Computed values

Ge3Si3N8 (R3), -3.6% biaxial strain in the (0001) plane
functional: HSE06@PBE
calculated bandgap energy: 4.70 eV